- SrNiCu2 (space group R-3m): TM (remark: doubtful: it includes the strain energy of another functional's geometry) ΔH_f 0.06 eV per atom
- rhombohedral BiFeO3 (space group R3c), B_Fe, 1/8 substitution: PBEsol+DMFT largest local d moment surviving at long times in the paramagnet 4.697 Bohr magnetons, largest instantaneous d-shell moment m_inst 4.724 Bohr magnetons
- pyrite-type SnO2 (space group Pa-3): r2SCAN a-axis lattice constant 5.101 angstrom
- Zr6RuSi2 (space group P-62m): PBEsol+DMFT largest local d moment surviving at long times in the paramagnet 0.056 Bohr magnetons, largest instantaneous d-shell moment m_inst 1.498 Bohr magnetons, QP mass enhancement 1.012